DFT results

Formula; Case; Theory; Remark; d_min(O–Si) [Å]; Maximum bond distance r_max(O–Si) [Å]; r(O_surf–Ru_ads) [Å]
dehydrated a-SiO2 surface carrying free OH groups (1.4 per nm²) alongside strained, exposed Si atoms; "surface O atom (bonded to 2 Si, and to Ru of the adsorbate; 1.8 Å below the adsorbate-free surface's top heavy atom) beside intact adsorbed RuO4, at a coverage of 0.69/nm²"; r2SCAN+rVV10; "one small patch, and a learned potential made the glass; the surface is metastable, as it has a lower form"; 1.67; 1.94; 2.29